Simulation summary

According to r2SCAN, ScPdAuIn [F-43m] has an absorption cross section per unit volume of a small sphere in water from 400 to 700 nm of 24 μm²/μm³ and an absorption cross section per unit volume of a small sphere in water from 700 to 1350 nm of 4.4 μm²/μm³.
According to r2SCAN, Zr₃Au₄ [I4/mmm] has an absorption cross section per unit volume of a small sphere in water from 400 to 700 nm of 12 μm²/μm³ and an absorption cross section per unit volume of a small sphere in water from 700 to 1350 nm of 4.8 μm²/μm³.